DFT results

N substituting for As at the Ga core of a 90° Shockley partial in gallium arsenide (F4̄3m) (Burgers vector 1/6⟨112⟩, line along ⟨110⟩, glide plane (111), core structure: glide set, with the double-period reconstruction, one defect per 16.0 Å of line) was studied in DFT (r2SCAN) (remark: this method missed its lab check in Si), where its dislocation binding energy for a Fermi level 0.21 eV above the valence band maximum, positive if attractive equals 0.63 eV and its dislocation binding energy for a Fermi level 0.82 eV above the valence band maximum, positive if attractive equals 0.59 eV.